First-principles data

Calculations on a sheet of vanadium(IV) selenide with DFT (r2SCAN) (remark: doubtful) yield a net magnetization of 0.36 Bohr magnetons per atom.

With TPSS, we obtain for Heusler FeCo2In (No. 225) (+2% uniaxial strain parallel to [111]) a net magnetization of 1.27 Bohr magnetons per atom.

With DFT-PBE, we obtain for LuVFe5Al6 (Imm2) a net magnetization of 0.51 Bohr magnetons per atom.

With DFT-PBEsol, we obtain for a sheet of manganese bismuth telluride MnBi2Te4 (biaxial strain ε∥ = +1%) a net magnetization of 0.71 Bohr magnetons per atom.

With DFT-PBEsol, we obtain for trigonal Pd-Co compound PdCo2 (No. 164) a net magnetization of 1.23 Bohr magnetons per atom.

In the lab, unstrained Fe0.5Ni0.5 (alloy, Fm-3m) shows a saturation moment per atom of 1.56 μB (single crystal, 300 K, disordered, volume magnetization). Calculations on L10 NiFe (P4/mmm) (+3% biaxial strain in the (110) plane, other dimensions held) with DFT-PBEsol yield a net magnetization of 1.62 Bohr magnetons per atom.

Calculations on Sr2FeP2O8 (C2/m) with PBE+U yield a net magnetization of 0.00 Bohr magnetons per atom.

Calculations on cubic V-Cr-Sn compound VCr2Sn (No. 225) with DFT (r2SCAN) (remark: doubtful) yield a net magnetization of 0.75 Bohr magnetons per atom.